DFT results

According to r²SCAN, La₂IrPt₃Ga₄ [P-4m2] has an elastic modulus c11 of 172 GPa, an elastic modulus c12 of 116 GPa, an elastic modulus c13 of 115 GPa, an elastic modulus c33 of 171 GPa, an elastic modulus c44 of 47.5 GPa and an elastic modulus c66 of 32.8 GPa.
According to r²SCAN+U, Y3MnO6 [Cmc21] has an elastic modulus c44 of 67.2 GPa, an elastic modulus c55 of 59.3 GPa and an elastic modulus c66 of 42.6 GPa.
At the r²SCAN level, ScTiTaO₆ [P4₂nm] shows an elastic modulus c11 of 263 GPa, an elastic modulus c12 of 173 GPa, an elastic modulus c13 of 143 GPa, an elastic modulus c33 of 480 GPa, an elastic modulus c44 of 97.4 GPa and an elastic modulus c66 of 215 GPa.
At the r²SCAN level, ScTaRu2 [Fm-3m] shows an elastic modulus c11 of 424 GPa, an elastic modulus c12 of 118 GPa and an elastic modulus c44 of 89.9 GPa.
According to r²SCAN, BaSr₃Sn₄O₁₂ [Pm] has an elastic modulus c11 of 277 GPa, an elastic modulus c12 of 119 GPa, an elastic modulus c13 of 101 GPa, an elastic modulus c22 of 264 GPa, an elastic modulus c23 of 93.6 GPa and an elastic modulus c33 of 278 GPa.
According to r²SCAN, UWC₂ [Pnma] has an elastic modulus c44 of 152 GPa, an elastic modulus c55 of 184 GPa and an elastic modulus c66 of 150 GPa.
At the r²SCAN level, CaY₂Zn₆ [P6/mmm] shows an elastic modulus c11 of 139 GPa, an elastic modulus c12 of 42.2 GPa, an elastic modulus c13 of 42.3 GPa, an elastic modulus c33 of 73.6 GPa and an elastic modulus c44 of 37.3 GPa.
According to r²SCAN, La₄Cu₃MoO₁₂ [P2₁/m] has an elastic modulus c44 of 50.7 GPa, an elastic modulus c55 of 45.3 GPa, an elastic modulus c66 of 48.0 GPa, an elastic modulus c15 of -0.7 GPa, an elastic modulus c25 of 0.0 GPa and an elastic modulus c35 of -0.2 GPa.
At the r²SCAN level, ZrPd₅Al [P4/mmm] shows an elastic modulus c11 of 236 GPa, an elastic modulus c12 of 131 GPa, an elastic modulus c13 of 130 GPa, an elastic modulus c33 of 235 GPa, an elastic modulus c44 of 77.3 GPa and an elastic modulus c66 of 89.3 GPa.
At the r²SCAN level, Ga₃Al₅ [Fmmm] shows an elastic modulus c44 of 24.2 GPa, an elastic modulus c55 of 10.7 GPa and an elastic modulus c66 of 24.4 GPa.
At the r²SCAN level, Ca₄SiN₄ [P2₁/c] shows an elastic modulus c46 of 19.3 GPa.
According to r²SCAN, PdAl₄Si [I4₁/amd] has an elastic modulus c11 of 134 GPa, an elastic modulus c12 of 87.7 GPa, an elastic modulus c13 of 80.0 GPa, an elastic modulus c33 of 155 GPa, an elastic modulus c44 of 65.0 GPa and an elastic modulus c66 of 67.4 GPa.
According to r²SCAN, La₂Pd₄GeP₃ [P-4m2] has an elastic modulus c11 of 179 GPa, an elastic modulus c12 of 91.9 GPa, an elastic modulus c13 of 107 GPa, an elastic modulus c33 of 179 GPa, an elastic modulus c44 of 51.7 GPa and an elastic modulus c66 of 40.8 GPa.
According to r²SCAN, B₄TeO₈ [C2/c] has an elastic modulus c46 of 7.3 GPa.
According to r²SCAN+rVV10, Cs3BP2 [C2/c] has an elastic modulus c46 of 1.3 GPa.
At the r²SCAN level, kurgantaite SrCaB₅O₉Cl·H₂O shows an elastic modulus c11 of 201 GPa, an elastic modulus c12 of 58.3 GPa, an elastic modulus c13 of 47.1 GPa, an elastic modulus c22 of 154 GPa, an elastic modulus c23 of 41.8 GPa and an elastic modulus c33 of 146 GPa.
According to r²SCAN, Mg3(AsO4)2 [I-4] has an elastic modulus c16 of 4.9 GPa.
According to r²SCAN, BaMg3TiN4 [Cm] has an elastic modulus c44 of 73.2 GPa, an elastic modulus c55 of 75.8 GPa, an elastic modulus c66 of 84.9 GPa, an elastic modulus c15 of 0.5 GPa, an elastic modulus c25 of -2.6 GPa and an elastic modulus c35 of -11.6 GPa.
At the r²SCAN level, Li₂GeO₃ [Cmc2₁] shows an elastic modulus c44 of 56.0 GPa, an elastic modulus c55 of 46.6 GPa and an elastic modulus c66 of 37.9 GPa.
According to r²SCAN, Ca₂IrCuGa [Imm2] has an elastic modulus c11 of 137 GPa, an elastic modulus c12 of 43.9 GPa, an elastic modulus c13 of 66.6 GPa, an elastic modulus c22 of 97.8 GPa, an elastic modulus c23 of 42.5 GPa and an elastic modulus c33 of 140 GPa.
According to r²SCAN, TiSnF₆ [Fm-3m] has an elastic modulus c11 of 127 GPa, an elastic modulus c12 of 20.1 GPa and an elastic modulus c44 of 3.8 GPa.
At the r²SCAN level, LaMg₂ZnP₃ [P6₃/mmc] shows an elastic modulus c11 of 138 GPa, an elastic modulus c12 of 40.3 GPa, an elastic modulus c13 of 33.2 GPa, an elastic modulus c33 of 124 GPa and an elastic modulus c44 of 28.3 GPa.
At the r²SCAN level, Mg3TeO6 [R-3] shows an elastic modulus c11 of 248 GPa, an elastic modulus c12 of 86.4 GPa, an elastic modulus c13 of 87.8 GPa, an elastic modulus c33 of 214 GPa, an elastic modulus c44 of 85.9 GPa and an elastic modulus c14 of -6.4 GPa.
At the r²SCAN level, Ba5Rh2 [C2/c] shows an elastic modulus c46 of 0.3 GPa.
At the r²SCAN level, Sr₅AuZn₂ [I4/mcm] shows an elastic modulus c11 of 41.7 GPa, an elastic modulus c12 of 17.3 GPa, an elastic modulus c13 of 16.6 GPa, an elastic modulus c33 of 40.3 GPa, an elastic modulus c44 of 10.4 GPa and an elastic modulus c66 of 11.1 GPa.
According to r²SCAN, LiCaGe₂ [Pnma] has an elastic modulus c11 of 66.1 GPa, an elastic modulus c12 of 19.0 GPa, an elastic modulus c13 of 30.1 GPa, an elastic modulus c22 of 140 GPa, an elastic modulus c23 of 22.6 GPa and an elastic modulus c33 of 81.6 GPa.
At the r²SCAN level, BaHf(BO₃)₂ [R-3c] shows an elastic modulus c11 of 243 GPa, an elastic modulus c12 of 78.2 GPa, an elastic modulus c13 of 70.3 GPa, an elastic modulus c33 of 91.2 GPa, an elastic modulus c44 of 17.9 GPa and an elastic modulus c14 of -7.4 GPa.
According to r²SCAN, GeSi₂O₆ [C2/c] has an elastic modulus c11 of 62.5 GPa, an elastic modulus c12 of 2.1 GPa, an elastic modulus c13 of 23.8 GPa, an elastic modulus c22 of 34.2 GPa, an elastic modulus c23 of 12.1 GPa and an elastic modulus c33 of 76.9 GPa.
According to r²SCAN, Na₁₀EuSn₁₂ [I-43m] has an elastic modulus c11 of 34.6 GPa, an elastic modulus c12 of 17.9 GPa and an elastic modulus c44 of 16.2 GPa.
According to r²SCAN, AgTaS3 [Cmcm] has an elastic modulus c44 of 50.9 GPa, an elastic modulus c55 of 57.7 GPa and an elastic modulus c66 of 10.1 GPa.
At the r²SCAN level, Ti₃WIr₂ [Cmmm] shows an elastic modulus c44 of 101 GPa, an elastic modulus c55 of 103 GPa and an elastic modulus c66 of 143 GPa.
According to r²SCAN, Rh4Ir [I4/m] has an elastic modulus c11 of 511 GPa, an elastic modulus c12 of 185 GPa, an elastic modulus c13 of 213 GPa, an elastic modulus c33 of 485 GPa, an elastic modulus c44 of 214 GPa and an elastic modulus c66 of 184 GPa.